Computed values

Calculations on the gas-phase reaction GaH2(tBu) → GaH + isobutane with transition-state theory on ωB97M(2)//ωB97M-V (remark: not checked against measurements) yield a log10 of the high-pressure rate constant in s⁻¹ (200 °C) of -13.2, a log10 of the high-pressure rate constant in s⁻¹ (300 °C) of -8.6 and a log10 of the high-pressure rate constant in s⁻¹ (400 °C) of -5.4.

Calculations on the gas-phase reaction Zr(NiPr2)(OMe)3 → Zr(NHiPr)(OMe)3 + propene with transition-state theory on CCSD(T)//PBE0-D3(BJ) (remark: not checked against measurements) yield a log10 of the high-pressure rate constant in s⁻¹ (200 °C) of -17.9, a log10 of the high-pressure rate constant in s⁻¹ (300 °C) of -12.5 and a log10 of the high-pressure rate constant in s⁻¹ (400 °C) of -8.7.

Calculations on the gas-phase reaction TaO(NMe2)3 → Ta(O)H(NMe2)2 + MeN=CH2 with transition-state theory on CCSD(T)//PBE0-D3(BJ) (remark: not checked against measurements) yield a log10 of the high-pressure rate constant in s⁻¹ (200 °C) of -8.4, a log10 of the high-pressure rate constant in s⁻¹ (300 °C) of -4.6 and a log10 of the high-pressure rate constant in s⁻¹ (400 °C) of -1.9.

Calculations on the gas-phase reaction ZnMe(OtBu) → ZnMe(OH) + Me2C=CH2 with transition-state theory on CCSD(T)//PBE0-D3(BJ) (remark: not checked against measurements) yield a log10 of the high-pressure rate constant in s⁻¹ (200 °C) of -15.0, a log10 of the high-pressure rate constant in s⁻¹ (300 °C) of -9.9 and a log10 of the high-pressure rate constant in s⁻¹ (400 °C) of -6.3.

With transition-state theory on r2SCAN-D4//PBE0-D3(BJ), we obtain for the gas-phase reaction Sb(NHMe)3 → SbH(NHMe)2 + HN=CH2 (remark: not checked against measurements) a log10 of the high-pressure rate constant in s⁻¹ (200 °C) of -6.9, a log10 of the high-pressure rate constant in s⁻¹ (300 °C) of -3.4 and a log10 of the high-pressure rate constant in s⁻¹ (400 °C) of -0.9.

Calculations on the gas-phase reaction Hf(NiPr2)(OMe)3 → Hf(NHiPr)(OMe)3 + propene with transition-state theory on PBE0-D3(BJ) (remark: not checked against measurements) yield a log10 of the high-pressure rate constant in s⁻¹ (200 °C) of -17.5, a log10 of the high-pressure rate constant in s⁻¹ (300 °C) of -12.1 and a log10 of the high-pressure rate constant in s⁻¹ (400 °C) of -8.3.

With transition-state theory on ωB97M-V//PBE0-D3(BJ), we obtain for the gas-phase reaction Sn(OEt)4 → Sn(OH)(OEt)3 + C2H4 (remark: not checked against measurements) a log10 of the high-pressure rate constant in s⁻¹ (200 °C) of -14.1, a log10 of the high-pressure rate constant in s⁻¹ (300 °C) of -9.2 and a log10 of the high-pressure rate constant in s⁻¹ (400 °C) of -5.6.

With transition-state theory on ωB97M-V//PBE0-D3(BJ), we obtain for the gas-phase reaction SeHPh → Se + C6H6 (remark: not checked against measurements; the program warned about an electronic state; the products need a change of spin) a log10 of the high-pressure rate constant in s⁻¹ (200 °C) of -8.5, a log10 of the high-pressure rate constant in s⁻¹ (300 °C) of -4.8 and a log10 of the high-pressure rate constant in s⁻¹ (400 °C) of -2.2.

Calculations on the gas-phase reaction RuHBr2 → RuBr + HBr with transition-state theory on ωB97M-V//PBE0-D3(BJ) (remark: not checked against measurements; the saddle lies below the separated products; unsure, as CCSD(T) disagrees; spin-orbit coupling is treated only roughly) yield a log10 of the high-pressure rate constant in s⁻¹ (200 °C) of -4.3, a log10 of the high-pressure rate constant in s⁻¹ (300 °C) of -0.7 and a log10 of the high-pressure rate constant in s⁻¹ (400 °C) of 1.9.

Calculations on the gas-phase reaction Hf(NMe2)3(NiPr2) → HfH(NMe2)3 + iPrN=CMe2 with transition-state theory on PBE0-D3(BJ) (remark: not checked against measurements; the saddle lies below the separated products) yield a log10 of the high-pressure rate constant in s⁻¹ (200 °C) of -5.2, a log10 of the high-pressure rate constant in s⁻¹ (300 °C) of -2.0 and a log10 of the high-pressure rate constant in s⁻¹ (400 °C) of 0.2.

With transition-state theory on ωB97M(2)//PBE0-D3(BJ), we obtain for the gas-phase reaction Hf(MeCp)(OiPr)3 → Hf(MeCp)(OH)(OiPr)2 + propene (remark: not checked against measurements) a log10 of the high-pressure rate constant in s⁻¹ (200 °C) of -15.3, a log10 of the high-pressure rate constant in s⁻¹ (300 °C) of -10.2 and a log10 of the high-pressure rate constant in s⁻¹ (400 °C) of -6.6.

Calculations on the gas-phase reaction InH2(NEt2) → InH + HNEt2 with transition-state theory on r2SCAN-D4//PBE0-D3(BJ) (remark: not checked against measurements) yield a log10 of the high-pressure rate constant in s⁻¹ (200 °C) of -5.7, a log10 of the high-pressure rate constant in s⁻¹ (300 °C) of -2.4 and a log10 of the high-pressure rate constant in s⁻¹ (400 °C) of -0.1.

With transition-state theory on r2SCAN-D4//ωB97M-V, we obtain for the gas-phase reaction Zr(NMe2)3(StBu) → Zr(NMe2)3(SH) + Me2C=CH2 (remark: not checked against measurements) a log10 of the high-pressure rate constant in s⁻¹ (200 °C) of -8.1, a log10 of the high-pressure rate constant in s⁻¹ (300 °C) of -4.2 and a log10 of the high-pressure rate constant in s⁻¹ (400 °C) of -1.4.

With transition-state theory on r2SCAN-D4//PBE0-D3(BJ), we obtain for the gas-phase reaction AlH2Et → AlH + C2H6 (remark: not checked against measurements) a log10 of the high-pressure rate constant in s⁻¹ (200 °C) of -11.6, a log10 of the high-pressure rate constant in s⁻¹ (300 °C) of -7.3 and a log10 of the high-pressure rate constant in s⁻¹ (400 °C) of -4.3.

With transition-state theory on ωB97M-V//PBE0-D3(BJ), we obtain for the gas-phase reaction PH2Ph → PH + C6H6 (remark: not checked against measurements; spin-contaminated; a structure keeps a stray imaginary mode; the products need a change of spin) a log10 of the high-pressure rate constant in s⁻¹ (200 °C) of -15.3, a log10 of the high-pressure rate constant in s⁻¹ (300 °C) of -10.3 and a log10 of the high-pressure rate constant in s⁻¹ (400 °C) of -6.8.

With transition-state theory on ωB97M-V//PBE0-D3(BJ), we obtain for the gas-phase reaction PH2Et → PH3 + C2H4 (remark: not checked against measurements) a log10 of the high-pressure rate constant in s⁻¹ (200 °C) of -20.1, a log10 of the high-pressure rate constant in s⁻¹ (300 °C) of -14.2 and a log10 of the high-pressure rate constant in s⁻¹ (400 °C) of -10.0.

With transition-state theory on r2SCAN-D4//PBE0-D3(BJ), we obtain for the gas-phase reaction Hf(nPr)4 → HfH(nPr)3 + propene (remark: not checked against measurements; the saddle lies below the separated products) a log10 of the high-pressure rate constant in s⁻¹ (200 °C) of 0.0, a log10 of the high-pressure rate constant in s⁻¹ (300 °C) of 2.3 and a log10 of the high-pressure rate constant in s⁻¹ (400 °C) of 3.9.

With transition-state theory on ωB97M-V//PBE0-D3(BJ), we obtain for the gas-phase reaction As(iPr)3 → AsH(iPr)2 + propene (remark: not checked against measurements) a log10 of the high-pressure rate constant in s⁻¹ (200 °C) of -17.1, a log10 of the high-pressure rate constant in s⁻¹ (300 °C) of -11.7 and a log10 of the high-pressure rate constant in s⁻¹ (400 °C) of -7.9.

With transition-state theory on r2SCAN-D4//PBE0-D3(BJ), we obtain for the gas-phase reaction GaH2(NEtMe) → GaH + HNEtMe (remark: not checked against measurements) a log10 of the high-pressure rate constant in s⁻¹ (200 °C) of -12.2, a log10 of the high-pressure rate constant in s⁻¹ (300 °C) of -7.7 and a log10 of the high-pressure rate constant in s⁻¹ (400 °C) of -4.6.

With transition-state theory on r2SCAN-D4//PBE0-D3(BJ), we obtain for the gas-phase reaction GeMe3(NHMe) → GeHMe3 + HN=CH2 (remark: not checked against measurements) a log10 of the high-pressure rate constant in s⁻¹ (200 °C) of -20.8, a log10 of the high-pressure rate constant in s⁻¹ (300 °C) of -14.9 and a log10 of the high-pressure rate constant in s⁻¹ (400 °C) of -10.8.

With transition-state theory on CCSD(T)//PBE0-D3(BJ), we obtain for the gas-phase reaction AsH2(OMe) → AsH3 + HCHO (remark: not checked against measurements) a log10 of the high-pressure rate constant in s⁻¹ (200 °C) of -20.0, a log10 of the high-pressure rate constant in s⁻¹ (300 °C) of -14.2 and a log10 of the high-pressure rate constant in s⁻¹ (400 °C) of -10.1.

Calculations on the gas-phase reaction PH2I → PH + HI with transition-state theory on PBE0-D3(BJ) (remark: not checked against measurements; the products need a change of spin) yield a log10 of the high-pressure rate constant in s⁻¹ (200 °C) of -14.4, a log10 of the high-pressure rate constant in s⁻¹ (300 °C) of -9.2 and a log10 of the high-pressure rate constant in s⁻¹ (400 °C) of -5.6.

With transition-state theory on r2SCAN-D4//PBE0-D3(BJ), we obtain for the gas-phase reaction Se(OEt)2 → SeH(OEt) + MeCHO (remark: not checked against measurements) a log10 of the high-pressure rate constant in s⁻¹ (200 °C) of -4.2, a log10 of the high-pressure rate constant in s⁻¹ (300 °C) of -1.2 and a log10 of the high-pressure rate constant in s⁻¹ (400 °C) of 1.0.

Calculations on the gas-phase reaction SeH(SMe) → Se + MeSH with transition-state theory on ωB97M(2)//PBE0-D3(BJ) (remark: not checked against measurements; the saddle lies below the separated products; the products need a change of spin) yield a log10 of the high-pressure rate constant in s⁻¹ (200 °C) of -4.5, a log10 of the high-pressure rate constant in s⁻¹ (300 °C) of -1.0 and a log10 of the high-pressure rate constant in s⁻¹ (400 °C) of 1.4.

Calculations on the gas-phase reaction TiCl3(NMe2) → TiHCl3 + MeN=CH2 with transition-state theory on ωB97M(2)//PBE0-D3(BJ) (remark: not checked against measurements; the saddle lies below the separated products) yield a log10 of the high-pressure rate constant in s⁻¹ (200 °C) of -11.5, a log10 of the high-pressure rate constant in s⁻¹ (300 °C) of -7.2 and a log10 of the high-pressure rate constant in s⁻¹ (400 °C) of -4.1.

With transition-state theory on ωB97M(2)//PBE0-D3(BJ), we obtain for the gas-phase reaction BH2(NiPr2) → BH + HNiPr2 (remark: not checked against measurements; the saddle lies below the separated products; the program warned about an electronic state) a log10 of the high-pressure rate constant in s⁻¹ (200 °C) of -37.4, a log10 of the high-pressure rate constant in s⁻¹ (300 °C) of -27.7 and a log10 of the high-pressure rate constant in s⁻¹ (400 °C) of -20.9.

Calculations on the gas-phase reaction SnCl3(NHtBu) → SnCl3(NH2) + Me2C=CH2 with transition-state theory on ωB97M-V//PBE0-D3(BJ) (remark: not checked against measurements) yield a log10 of the high-pressure rate constant in s⁻¹ (200 °C) of -16.1, a log10 of the high-pressure rate constant in s⁻¹ (300 °C) of -10.8 and a log10 of the high-pressure rate constant in s⁻¹ (400 °C) of -7.1.

With transition-state theory on CCSD(T)//PBE0-D3(BJ), we obtain for the gas-phase reaction BCl2(NEt2) → BHCl2 + EtN=CHMe (remark: not checked against measurements) a log10 of the high-pressure rate constant in s⁻¹ (200 °C) of -14.6, a log10 of the high-pressure rate constant in s⁻¹ (300 °C) of -9.7 and a log10 of the high-pressure rate constant in s⁻¹ (400 °C) of -6.2.

Calculations on the gas-phase reaction GaH2(OiPr) → GaH + iPrOH with transition-state theory on r2SCAN-D4//PBE0-D3(BJ) (remark: not checked against measurements) yield a log10 of the high-pressure rate constant in s⁻¹ (200 °C) of -10.6, a log10 of the high-pressure rate constant in s⁻¹ (300 °C) of -6.4 and a log10 of the high-pressure rate constant in s⁻¹ (400 °C) of -3.4.

Calculations on the gas-phase reaction TaHI4 → TaI3 + HI with transition-state theory on r2SCAN-D4//ωB97M-V (remark: not checked against measurements; the saddle lies below the separated products; the products need a change of spin) yield a log10 of the high-pressure rate constant in s⁻¹ (200 °C) of -9.8, a log10 of the high-pressure rate constant in s⁻¹ (300 °C) of -5.6 and a log10 of the high-pressure rate constant in s⁻¹ (400 °C) of -2.7.

Calculations on the gas-phase reaction Si(NMe2)(OMe)3 → SiH(OMe)3 + MeN=CH2 with transition-state theory on ωB97M-V//PBE0-D3(BJ) (remark: not checked against measurements; a structure keeps a stray imaginary mode) yield a log10 of the high-pressure rate constant in s⁻¹ (200 °C) of -24.1, a log10 of the high-pressure rate constant in s⁻¹ (300 °C) of -17.7 and a log10 of the high-pressure rate constant in s⁻¹ (400 °C) of -13.1.

With transition-state theory on r2SCAN-D4//PBE0-D3(BJ), we obtain for the gas-phase reaction InH2(NiPr2) → InH + HNiPr2 (remark: not checked against measurements) a log10 of the high-pressure rate constant in s⁻¹ (200 °C) of -5.8, a log10 of the high-pressure rate constant in s⁻¹ (300 °C) of -2.4 and a log10 of the high-pressure rate constant in s⁻¹ (400 °C) of -0.1.